Calculated properties

Q: What does PBEsol give for wurtzite SiGe [P63mc] (-0.75% uniaxial strain along [1-100]) (remark: doubtful: the gap is so narrow that the bands may be inverted)?
A: The hole mass (harmonic mean over directions) is 0.173 m_e.

Q: What does r2SCAN give for In4Ga2P3As3 [Cm]?
A: The hole mass (harmonic mean over directions) is 0.122 m_e.

Q: What does r2SCAN give for LaBiSc2O6 [P-3m1]?
A: The hole mass (harmonic mean over directions) is 1.524 m_e.

Task: estimate the PBE+D3(BJ) result for a sheet of CdSnBr6 (remark: doubtful).
Answer: hole mass (harmonic mean over directions) 1.423 m_e

Q: What does r2SCAN+D3(BJ)-ATM give for In4SbP3 [P-43m]?
A: The hole mass (harmonic mean over directions) is 0.101 m_e, the shear modulus (Hill average) is 30.27 GPa, the Young's modulus (Hill average) is 78.17 GPa, the elastic constant C11 is 89.11 GPa and the elastic constant C12 is 48.98 GPa.

Task: estimate the PW91 result for LaTlCs$_{2}$Cl$_{6}$ [Fm$\bar{3}$m].
Answer: hole mass (harmonic mean over directions) 0.628 m_e

Q: What does LDA give for Ge3Si2 [R3m] (-0.8% biaxial strain in the (0001) plane)?
A: The hole mass (harmonic mean over directions) is 0.081 m_e.

Q: What does PBEsol give for MnO (manganous oxide) [R$\bar{3}$m] (ε$_{biax}$ = -1.5% in the (0001) plane)?
A: The hole mass (harmonic mean over directions) is 0.701 m_e, the largest spin moment on one atom is 4.259 μB and the mean in-plane stress, positive in tension is -4.154 GPa.
As measured, unstrained MnO (NaCl type, rhombohedrally distorted, R-3m) has an ordered moment of 4.7 μB (for Mn).

Task: estimate the PBE result for Sc3In2Al3N8 [Cm] (+2.25% biaxial strain in the (010) plane, other dimensions held).
Answer: hole mass (harmonic mean over directions) 0.488 m_e, energy relative to the unstrained cell 13.04 meV/atom and mean in-plane stress, positive in tension 8.113 GPa

Task: estimate the PBE result for ZnMgSe$_{2}$ [P3m1] (+0.75% strain applied along the [11$\bar{2}$0] axis).
Answer: hole mass (harmonic mean over directions) 0.345 m_e, energy relative to the unstrained cell 0.220 meV/atom and uniaxial stress, positive in tension 0.411 GPa

Q: What does PBE give for CoLi$_{2}$Cl$_{4}$ [Cmmm] (ε$_{biax}$ = -4.5% in the (001) plane) (remark: doubtful)?
A: The hole mass (harmonic mean over directions) is 6.322 m_e.

Task: estimate the PBE result for TlO$_{4}$Cl [F$\bar{4}$3m] (remark: doubtful).
Answer: hole mass (harmonic mean over directions) 3.490 m_e

Q: What does PBEsol give for rhombohedral barium metatitanate ((0001) in-plane biaxial strain of +3%, no out-of-plane cell relaxation) (remark: doubtful: the result may have an error that comes from the set-up or the analysis)?
A: The hole mass (harmonic mean over directions) is 1.341 m_e.

Q: What does LDA give for MgCd2Zn3O6 [Cm] (+3.6% biaxial strain in the (100) plane)?
A: The hole mass (harmonic mean over directions) is 0.294 m_e.

Q: What does r2SCAN give for BaSi$_{6}$N$_{8}$ [Imm2] (ε$_{biax}$ = +1% in the (100) plane)?
A: The hole mass (harmonic mean over directions) is 1.608 m_e, the energy relative to the unstrained cell is 2.645 meV/atom and the mean in-plane stress, positive in tension is 3.786 GPa.

Task: estimate the vdW-DF-cx result for Zn$_{4}$MgS$_{3}$Se$_{2}$ [R3m] (ε$_{biax}$ = -2.4% in the (0001) plane).
Answer: hole mass (harmonic mean over directions) 0.370 m_e, energy relative to the unstrained cell 9.688 meV/atom and mean in-plane stress, positive in tension -3.031 GPa

Task: estimate the GFN1-xTB (tight binding) result for Ti$_{3}$HfO$_{8}$ [Cmmm] (ε$_{biax}$ = +1.5% in the (100) plane).
Answer: hole mass (harmonic mean over directions) 0.811 m_e, energy relative to the unstrained cell 4.161 meV/atom and mean in-plane stress, positive in tension 4.420 GPa

Q: What does PBEsol give for chalcopyrite lithium gallium diselenide?
A: The hole mass (harmonic mean over directions) is 0.413 m_e, the shear modulus (Hill average) is 16.99 GPa, the Young's modulus (Hill average) is 44.47 GPa, the elastic constant C11 is 54.18 GPa and the elastic constant C12 is 25.63 GPa.

Q: What does PBE give for monoclinic zirconium(IV) oxide (ε$_{biax}$ = -1% in the (001) plane) (remark: doubtful)?
A: The hole mass (harmonic mean over directions) is 2.748 m_e.

Q: What does PBEsol give for GeSi$_{7}$ [R3m] (ε$_{biax}$ = -0.8% in the (0001) plane)?
A: The hole mass (harmonic mean over directions) is 0.203 m_e, the energy relative to the unstrained cell is 1.756 meV/atom and the mean in-plane stress, positive in tension is -1.734 GPa.

Task: estimate the r2SCAN+D3(BJ) result for Ga$_{5}$PAs$_{4}$ [R3m].
Answer: hole mass (harmonic mean over directions) 0.116 m_e

Task: estimate the rSCAN result for BaCaTi2O6 [Fm-3m, no. 225] (remark: doubtful).
Answer: hole mass (harmonic mean over directions) 1.181 m_e

Q: What does PBE+D3(BJ) give for SnZrHfS$_{6}$ [P3m1] (ε$_{biax}$ = +2% in the (0001) plane)?
A: The hole mass (harmonic mean over directions) is 0.650 m_e, the energy relative to the unstrained cell is 8.058 meV/atom and the mean in-plane stress, positive in tension is 2.961 GPa.

Task: estimate the PW91+SOC result for rock-salt RbBr [Fm-3m].
Answer: hole mass (harmonic mean over directions) 1.387 m_e

Task: estimate the GLLB-SC result for Be$_{3}$CdSSe$_{3}$ [R3m].
Answer: hole mass (harmonic mean over directions) 0.497 m_e

Task: estimate the r2SCAN result for TiBaO$_{2}$S [P4/mmm] (at the lattice parameters of PbTiO$_{2}$S).
Answer: hole mass (harmonic mean over directions) 0.514 m_e

Q: What does PBE give for ZnCdS$_{2}$ [P$\bar{4}$m2] (pressure: 1.5 GPa)?
A: The hole mass (harmonic mean over directions) is 0.339 m_e.

Task: estimate the PBEsol result for Hf2GeSiO8 [I-4m2].
Answer: hole mass (harmonic mean over directions) 2.671 m_e

Q: What does vdW-DF-cx give for AlLaSi$_{2}$O$_{7}$ [C2] (remark: doubtful)?
A: The hole mass (harmonic mean over directions) is 1.637 m_e.

Task: estimate the LDA result for W2Se3Te [P-6m2] (P3m1 order with 15% unlike pairs).
Answer: hole mass (harmonic mean over directions) 1.023 m_e

Task: estimate the r2SCAN result for GeSi2O6 [C2] (+2.4% uniaxial strain along [100]) (remark: doubtful).
Answer: hole mass (harmonic mean over directions) 3.168 m_e

Q: What does PBEsol give for NaReO4 [I41/a] (+3.6% biaxial strain in the (001) plane, other dimensions held) (remark: doubtful)?
A: The hole mass (harmonic mean over directions) is 4.100 m_e.